Compound & System & Method & Remark & Onset of the O K-edge absorption (where the cross-section reaches 0.25 Mb) [eV] & Centroid of the O K-edge absorption (over 528 to 548 eV) [eV] & Peak energy of the O K-edge absorption (1st of 3 peaks) [eV] & Peak energy of the O K-edge absorption (2nd of 3 peaks) [eV] & Peak energy of the O K-edge absorption (3rd of 3 peaks) [eV] \\
\hline
amorphous Ga-Zn oxide (Ga:Zn = 5:1) & O atom (neighbours Ga at 1.85 Å (which has 4 O), Ga at 1.86 Å (5 O), Zn at 2.01 Å (5 O)), defect-free, quenched sample 1, rearranged to a lower form, 1 eV broadening, energy scale calibrated to ZnO's measured peak & r2SCAN with half a core hole & such values missed their lab check; a learned potential made the glass & 532.72 & 539.16 & 534.6 & 538.9 & 542.8 \\